Simulation summary

Crystal, Symmetry, Functional, Result
SrCaCu₂As₂, "P3̄m1, no. 164", rMS-RPBEl, volume 22 Å³/atom
V₃Al, "P6₃/mmc, no. 194", vdW-DF-cx, density of states within about 0.2 eV of the Fermi level 1.549 states/eV per atom